{"compound": "oxygen-doped InSb (F-43m) with a dopant concentration of 2.3×10²⁰ atoms/cm³ (1.56% of the antimony replaced)", "system": "periodic array of neutral dopants, at the undoped r2SCAN+rVV10 lattice, no spin-orbit coupling", "method": "r²SCAN", "remark": "not checked against measurements; the conduction band edge is ill-defined", "doping-induced shift of the lowest level of the split conduction band edge [eV]": -0.635, "spectral weight of the lowest level of the split conduction band edge [%]": 38, "shift with doping of the next-to-lowest level of the split conduction band minimum (CBM) [eV]": 0.284, "spectral weight of the second-lowest level of the split conduction band edge [%]": 57}
{"compound": "the reaction Pt(CH3)3Cp(g) + 2 HCHO(g) → Pt(s) + 4 C2H2(g) + 2 CO(g) + 5 H2(g)", "method": "RPBE//rev-vdW-DF2", "remark": "this method missed its lab check, putting depositions too far uphill", "reaction energy from total electronic energies [eV]": 8.76, "Gibbs free energy of reaction at 200 °C and 1 bar partial pressure of each gas [eV]": 2.34, "Gibbs free energy of reaction at 300 °C and 1 bar partial pressure of each gas [eV]": 1.26, "Gibbs free energy of reaction at 400 °C and 1 bar partial pressure of each gas [eV]": 0.16}
{"compound": "ordered Mg₀.₅Zn₀.₅Se", "space_group": "P4̄m2", "system": "Taᵢ, an ordered alloy", "method": "DD-RSH-CAM", "remark": "a lower state may be missing; this method missed its lab check", "lowest stable defect charge state [e]": 0.00}
{"compound": "monoclinic HfO₂", "space_group": "P2₁/c", "system": "(In_Hf + Lu_Hf) complex, net spin 1 μB at charge -1 and 0 μB at charge -2, in a metastable form at charge -1", "method": "DD-r²SCAN", "remark": "one charge is never the lowest (negative U); the pair isn't bound at some charges; such values missed their lab check", "1D effective phonon energy ħΩ, charge -1, -1/-2 CCD [meV]": 25, "Franck–Condon shift d_FC in charge state -2, from the geometry of charge state -1 [eV]": 1.37, "Huang–Rhys factor in charge state -2, starting from the geometry of charge state -1": 43, "1D effective phonon energy ħΩ, charge -2, -1/-2 CCD [meV]": 28, "FWHM at 0 K of the luminescence from electron capture by a centre of charge -1 [eV]": 0.54}
{"compound": "H-covered InP(001)-2×2", "system": "neutral B atom on In's site, one H on each dimer, 1.39 nm² cell", "method": "r²SCAN+rVV10", "avg. B-host bond length (B in atomic layer 2) [Å]": 2.07, "average B–host bond length in the fourth layer [Å]": 2.05, "average bond length between a B atom in the sixth atomic layer and its host neighbors [Å]": 2.08, "mean length of the B atom's bonds to the host (in the eighth atomic layer) [Å]": 2.07, "mean length of the B atom's bonds to the host (in the tenth atomic layer) [Å]": 2.08}
{"compound": "argutite (GeO₂)", "system": "(Si_Ge + V_Ge) complex, charge -3, spin 1/2, about C1 symmetry, nucleus: O with 1 Si at 1.80 Å and 2 Ge at 1.90 to 1.96 Å, 2.32 Å from the atom with the most spin", "method": "r²SCAN on HSE06 geometries", "remark": "in a test radical the isotropic part was over 25% off the all-electron value", "¹⁷O A_iso [MHz]": -33.2, "uniaxial hyperfine constant b of the oxygen-17 nucleus (A∥ = a + 2b) [MHz]": -24.0}
{"compound": "α-cristobalite SiO₂(101) slab bearing 4.9 single silanols (≡Si-OH) per square nanometer of surface", "system": "gain peak (mostly the O-H stretch of weakly hydrogen-bonded OH bonded to Si; the highest in wavenumber of 3 such) in the infrared difference spectrum (after less before, reacting groups only, field normal to the surface, 20 cm-1 line width) of the step Hf-O-H* + TiCl4 → Hf-O-TiCl3* + HCl (earlier: HfCl4 binds at O-H and loses Cl as HCl, then H2O replaces the grafted group's Cl with OH, releasing HCl (three times)), 1.6 nm² cell", "method": "r²SCAN+rVV10", "remark": "not checked against measurements; the product may have lower forms", "height-matched single-line IR intensity gained per simulation cell [km/mol]": 9.9}
{"compound": "3-atom Re cluster on the Ti(0001) surface", "system": "lowest form found, unreacted with the surface", "method": "GGA-PBEsol", "remark": "the same calculation in r2SCAN+rVV10 missed its lab check; includes a change of the slab's own moment; the program warned about an electronic state; the slab's magnetism may be an artefact", "average adatom–adatom binding energy per atom of the cluster, isolated-adatom reference (positive = attractive) [eV]": 0.23, "binding energy of one atom to the rest of the adsorbed cluster, relative to an isolated adatom (positive if bound) [eV]": 0.46, "ΔE per atom relative to bulk metal [eV]": 1.09, "per-atom atomisation energy of the adsorbed cluster into gas-phase atoms, leaving the clean slab [eV]": 7.70}
{"compound": "amorphous multicomponent oxide with In, Ga and Zn cations in a mole ratio of 5:1:3", "system": "O atom (bonded to 2 In and 1 Ga; 3.73 Å from the defect) at interstitial H (charge -1; as H on metal; nearest metals Zn at 1.7 Å, In at 1.9 Å, In at 2.7 Å, In at 3.3 Å and Ga at 3.3 Å)", "method": "r²SCAN", "remark": "such values missed their lab check; a learned potential made the glass; usually not the lowest form at this charge", "electric quadrupole coupling constant C_Q of the O-17 nucleus [MHz]": 5.36, "EFG asymmetry parameter η": 0.54}
{"compound": "reaction AlH(CH₃)₂Cl* + RuCl(CO)₃* → Al(CH₃)₂Cl* + RuHCl(CO)₃* on the Al/Ru-terminated RuAl(110) surface", "method": "rev-vdW-DF2", "remark": "this method puts whole depositions too far uphill", "reaction energy E_rxn, non-interacting separate adsorbates [eV]": 0.03}
{"compound": "H:Si₀.₅Ge₀.₅(100)-(2×1) with both atoms of every dimer singly H-terminated", "system": "N atom (in C6H18AlN3; bonded to 2 C and Al; one of 2 alike) of reacted Al(NMe2)3 (inserted into a surface Ge-Si bond), coverage 0.82 per nm²", "method": "PBEsol ΔSCF on r²SCAN+rVV10 geometries", "remark": "not checked against measurements; one random arrangement of the alloy; other products may be lower", "ΔE_B(N 1s) relative to N bonded to 2 C and Al in Al(NMe2)3(g) [eV]": -1.36}
{"compound": "single Si vacancy in the near-interface region of Si₂N₂O on (001)-oriented Si", "system": "0.9 Å into the Si from interface 2, at a site bonded to 1 N + 1 O + 2 Si", "method": "r²SCAN", "remark": "one site in one model; the carrier is trapped on other atoms nearby; a broken-symmetry spin state; the same calculation in HSE06 missed its lab check", "(0/-1) charge transition level above the Si VBM [eV]": 0.54}
{"compound": "monocation [Hg(C₅H₇O₂)(H₂O)₃]⁺ in water solution", "system": "roughly seesaw, singlet, ligand bound by 1 C; ligand, in any protonation state: acetylacetonate", "method": "ωB97M-V/SMD//B3LYP-D4 with no outer waters", "Wiberg bond index between Hg and the ligand C atom": 0.57, "min. Hg–O(aqua) Wiberg bond order (WBO)": 0.04, "largest Hg–water Wiberg bond order": 0.18}
{"compound": "TiSi2", "space_group": "Cmcm", "system": "Br trapped at a vacancy of Si, the lowest of the inequivalent Si sites, Br next to 4 Ti and 8 Si", "method": "PBEsol on rescaled r²SCAN geometries", "remark": "not checked against measurements; the lowest interstitial has a host atom off its site, which may take a high barrier to reach; includes the vacancy's move to another kind of site", "vacancy trapping energy of interstitial bromine neglecting zero-point energy (positive when trapping is favorable) [eV]": 5.43, "Br–vacancy binding energy (relative to interstitial Br, positive for attraction, with r2SCAN ZPE correction) [eV]": 5.42}
{"compound": "amorphous multicomponent oxide with In, Ga and Zn cations in a mole ratio of 1:3:2", "system": "O atom (bonded to 2 Ga and 1 Zn; 3.21 Å from the defect) at interstitial H (charge -1; as H on metal; nearest metals Ga at 1.8 Å, Zn at 1.8 Å, Zn at 2.8 Å, In at 2.9 Å and Ga at 3.1 Å)", "method": "LAK on r²SCAN geometries", "remark": "such values missed their lab check; a learned potential made the glass; usually not the lowest form at this charge; the sign means little, as η is near 1", "electric quadrupole coupling constant C_Q of the O-17 nucleus [MHz]": -4.63}
{"compound": "InAlP2", "space_group": "P-4m2", "system": "Ce on In's site", "method": "r²SCAN with HSE06 band edges", "remark": "less sure for a partly filled d or f shell; not checked against measurements", "E(1+/0) - E_VBM [eV]": 0.36, "donor ionization energy (1+/0) [eV]": 1.91}
{"compound": "CH₂CCHC(a) → CHCCHC(a) + H(a) on the Rh(100) facet", "method": "rev-vdW-DF2", "breaking C-H bond distance at the TS [Å]": 1.55, "magnitude of the imaginary frequency at the transition state in the rigid-slab approximation [cm⁻¹]": 809, "net adsorbate charge at the transition state from Bader analysis [e]": -0.61, "zero-point energy correction to the forward activation energy [eV]": -0.10}
{"compound": "amorphous Ga-Zn oxide (Ga:Zn = 5:1)", "system": "Zn atom (bonded to 4 O; to 5 O without the defect; 3.86 Å from the defect) at an O vacancy holding one H (charge +1; as H on metal; the missing O was bonded to 3 Ga; nearest metals Ga at 1.7 Å, Ga at 2.7 Å, Ga at 2.8 Å, Ga at 3.1 Å and Ga at 3.4 Å)", "method": "r²SCAN", "remark": "such values missed their lab check; a learned potential made the glass", "⁶⁷Zn NQCC (C_Q) [MHz]": 38.8, "EFG asymmetry parameter η": 0.80}
{"compound": "monoclinic Ga₂O₃", "system": "(N_O + S_O) complex, in its lowest form at each charge", "method": "DD-r²SCAN", "remark": "its two charges lie on unlike sites or axes; not checked against measurements", "E(3+/1+) - E_VBM [eV]": 1.89, "dε(+3/+1)/dP, referenced to the VBM [meV/GPa]": -5, "pressure coefficient of the depth of the (+3/+1) charge transition level below the conduction band edge [meV/GPa]": 50}
{"compound": "the reaction SiH3CH3* → SiH2CH3* + H* on Si-terminated IrSi(011) (axes b < a < c) precovered with 2.5 CH2CHCH2 per nm²", "system": "1.57 nm² cell", "method": "harmonic transition-state theory on RPBE//rev-vdW-DF2", "remark": "the reactant is unbound in this method, so this means little", "lg(k_fwd/s⁻¹) at 200 °C": 2.2, "lg(k_fwd/s⁻¹) at 300 °C": 3.8, "lg(k_fwd/s⁻¹) at 400 °C": 4.9}
{"compound": "monoclinic ZrO₂", "system": "W_Zr, charge -1, spin 3/2, about C1 symmetry, nucleus: W with 6 O at 2.03 to 2.23 Å, part of the defect and with the most spin", "method": "HSE", "remark": "transition-metal guests' couplings missed their lab check; much of the isotropic part may be the PAW potential's error; the PAW potential made test molecules' isotropic parts too large; the orbital term is left out, and may be large; the isotropic part lacks core polarization; in a test radical the isotropic part was over 25% off the all-electron value", "isotropic component of the ¹⁸³W hyperfine interaction [MHz]": -166}
{"compound": "a Ga vacancy near the interface of Si3N4 on the polar faces of Al0.25Ga0.75N", "system": "5.8 Å into the Al0.25Ga0.75N from interface 1, the metal face, (0001), of Al0.25Ga0.75N against Si3N4, at a site bonded to 4 N", "method": "HSE", "remark": "one site in one model; this method missed its lab check", "A_iso(14N) of the atom with the highest spin population, q = -1 [MHz]": 18.3}
{"compound": "clean (100) facet of the cubic polymorph of TaN (distorted structure)", "system": "C atom (bonded to 2 H and 2 C; 3.0 Å above the adsorbate-free surface's top heavy atom) of intact adsorbed BuSH, coverage 0.65 per nm²", "method": "r²SCAN ΔSCF on r²SCAN+rVV10 geometries", "remark": "its lab check passed, but had no case like this; the thin slab distorts; the surface is metastable, as it has a lower form; the slab is probably too thin, so it may be 0.4 eV off; the hole is probably overscreened in this small cell", "C 1s core-level binding energy (CLBE, Fermi-level reference, aligned to one measured peak) [eV]": 286.18}
{"compound": "near-interface V_Ga for SiO₂ on polar-face Al₀.₂₅Ga₀.₇₅N", "system": "5.8 Å into the Al0.25Ga0.75N from interface 1, the metal face, (0001), of Al0.25Ga0.75N against SiO2, at a site bonded to 4 N", "method": "HISS", "remark": "one site in one model; not converged with the cell's size; an unsure charge correction; the same calculation in HSE06 missed its lab check", "U_eff = E(q+1) + E(q−1) − 2E(q) at q = -1 [eV]": 0.47, "U_eff = E(q+1) + E(q−1) − 2E(q) at q = -2 [eV]": 0.37}
{"compound": "aniline adsorbed on amorphous Ta2O5 with 4.7 OH per nm²", "system": "coverage 0.79 per nm², intact", "method": "r²SCAN+rVV10", "remark": "one small patch, and a learned potential made the glass; the surface is metastable, as it has a lower form", "minimum N-Ta distance between adsorbate N and surface Ta [Å]": 2.44, "largest C-N bond length change, adsorbed minus free molecule [Å]": 0.040, "largest N-H bond length change, adsorbed minus free molecule [Å]": 0.011}
{"compound": "MgO", "system": "(Na_Mg + Hᵢ) complex, charge 0", "method": "r²SCAN", "Bader charge of one O atom 2.9 Å from the defect center [e]": -1.65, "Bader charge of one O atom 3.0 Å from the defect center [e]": -1.67, "⟨q_Bader⟩ over 3 Mg atoms at 3.6 Å from the defect centre [e]": 1.67, "Bader charge of one Mg atom 4.9 Å from the defect center [e]": 1.67}
{"compound": "NbAl₃", "space_group": "I4/mmm", "system": "Re_Nb", "method": "r²SCAN", "remark": "not checked against measurements", "dissolution energy of Re with elemental bulk Re and Nb as reference states [eV]": 1.21}
{"compound": "Br adsorbed on clean Ru(101̄0), coverage 1.1 nm⁻²", "system": "0.92 nm² cell", "method": "r²SCAN+rVV10", "remark": "r2SCAN+rVV10's magnetism here may be an artefact; this method missed its lab check on level shifts", "electronic work function [eV]": 4.98, "work function change relative to the unmodified surface [eV]": 0.12}
{"compound": "am-Al₂O₃ with a surface OH concentration of 7.2 per nm²", "system": "surface O atom (bonded to Al, and to Hf of the adsorbate; level with the adsorbate-free surface's top heavy atom) beside reacted Hf(NEt2)4 (turned into C16H41HfN4 (with H from the slab, on O)), coverage 0.45 per nm²", "method": "r²SCAN on r²SCAN+rVV10 geometries", "remark": "one small patch, and a learned potential made the glass; the surface is metastable, as it has a lower form; other products may be lower", "ground-state QTAIM charge of O [e]": -1.43, "net Bader charge of the core-ionized oxygen atom, core-hole charge included [e]": -0.82}
{"compound": "Mo5Si3", "space_group": "I4/mcm", "system": "added Mo atom, having taken the site of one Si, which it pushed off", "method": "LAK + defect scattering theory", "remark": "not checked against measurements; less reliable, as a host atom has left its site", "Tr(Δρ_0)/(3c) (c → 0) [μΩ cm per at.%]": 117}
{"compound": "diamond cubic Si", "space_group": "Fd-3m", "system": "B on Si's site next to Bi on Si's site, in its lowest form at each charge", "method": "HSE", "formation energy relative to the unstrained crystal at -1.5% hydrostatic volume strain, defect charge 0 [meV]": -18, "formation energy relative to the unstrained crystal at +1.5% hydrostatic volume strain, defect charge 0 [meV]": 16, "change in defect formation energy at -2% biaxial strain in the (001) plane, most favorable orientation, charge state 0 [meV]": -33, "change in defect formation energy at +2% biaxial strain in the (001) plane, most favorable orientation, charge state 0 [meV]": 24, "strain-induced shift in formation energy for the lowest-energy defect orientation, uniaxial stress along [110], -1% strain, q = 0 [meV]": -15, "strain-induced shift in formation energy for the lowest-energy defect orientation, uniaxial stress along [110], +1% strain, q = 0 [meV]": -2}
{"compound": "single adatom of In at a step of type A (square microfacet) on Ag(111)", "method": "transition-state theory on RPBE with r²SCAN+rVV10's prefactor", "remark": "the same calculation in r2SCAN+rVV10 missed its lab check on barriers; the prefactor is assumed, and may be tenfold off", "exchange-mediated step-descent rate per path, 25 °C [s⁻¹]": 6.6e+08, "exchange-mediated step-descent rate per path, 100 °C [s⁻¹]": 2.8e+09, "exchange-mediated step-descent rate per path, 250 °C [s⁻¹]": 1.5e+10, "exchange-mediated step-descent rate per path, 400 °C [s⁻¹]": 3.7e+10}